First-principles data

With r²SCAN, we obtain for 197Au Mössbauer spectroscopy of orthorhombic Pd$_2$Ag$_3$Au (Cmmm) a Mössbauer quadrupole splitting of gold of 0.95 mm/s, a V$_{zz}$ at the Au nucleus of 8.98 ×10²¹ V/m² and an Au-site field-gradient asymmetry parameter of 0.02.